amorphous Si3N4 (4.3 NH2 and 4.3 NH per nm²) relative to amorphous SiO2 (4.1 OH per nm²), initial uptake of MoCl5 after the inhibitor bis(dimethylamino)dimethylsilane (100 Pa; a full layer wherever it stays), precursor gas at 10 Pa / transition-state theory on optB88-vdW//r2SCAN+rVV10 (no better than guessing on published processes) (remark: r2SCAN+rVV10 missed its lab check on sticking probabilities; first steps on ideal surfaces, not a film's selectivity; one patch of a glass that a learned potential made; the slab has a lower form; this approach missed its lab check on selectivity) / log10(R_Si3N4/R_SiO2) for uptake at 250 °C 6.6